DFT results

AM05 run on PdMoTi2 in Fm-3m, neutral palladium on the titanium site (PdTi), 32-atom cell, from the pure elements (remark: doubtful: it includes the strain energy of another functional's geometry) finished: formation energy = 1.24 eV
MACE-MPA-0+D3(BJ) (machine-learned potential) run on Ga4TeSe3 in P21/m, neutral Ga vacancy (site 1 of 4), 32-atom cell, from the pure elements finished: formation energy = 2.16 eV
HSE06 run on ordered Mg0.5Cd0.5Te in Pmn21, neutral cadmium monovacancy (VCd), 32-atom cell, from the pure elements (remark: doubtful: it includes the strain energy of another functional's geometry) finished: formation energy = 3.93 eV
r2SCAN run on ZnCuAuRh in F-43m, neutral gold on the copper site (AuCu), 32-atom cell, from the pure elements finished: formation energy = 0.70 eV
AM05 run on Zn7PdCa2 in P-4m2, neutral zinc monovacancy (VZn) (site 5 of 5), 30-atom cell, from the pure elements (remark: doubtful: it includes the strain energy of another functional's geometry) finished: formation energy = 1.21 eV
PBEsol run on CuLaOTe in P4/nmm, neutral tellurium monovacancy (VTe), 32-atom cell, from the pure elements finished: formation energy = 2.33 eV
PBEsol+D3 run on AlIn3As2Sb2 in P1, neutral antimony monovacancy (VSb) (next to 1 Al and 3 In), 32-atom cell, from the pure elements (remark: doubtful: it includes the strain energy of another functional's geometry) finished: formation energy = 2.48 eV
HSE06 run on Cu8In3Sn in Cm, neutral Cu vacancy (site 1 of 4), 36-atom cell, from the pure elements (remark: doubtful: it includes the strain energy of another functional's geometry) finished: formation energy = 0.82 eV
rVV10 run on Mo3W2S4Se6 in Cm, neutral sulfur on the selenium site (SSe) (site 6 of 6), 30-atom cell, from the pure elements finished: formation energy = -0.59 eV
PBEsol run on Sn3Mg4 in Immm, neutral tin monovacancy (VSn) (next to 9 Mg and 3 Sn), 35-atom cell, Mg-rich finished: formation energy = 0.63 eV
HSE06 run on W2HfC2 in R-3m, neutral tungsten on the hafnium site (WHf), 35-atom cell, from the pure elements (remark: doubtful: it includes the strain energy of another functional's geometry) finished: formation energy = 2.79 eV
PBEsol run on AlGa3P3As in Pmm2, neutral arsenic monovacancy (VAs), 32-atom cell, from the pure elements finished: formation energy = 3.16 eV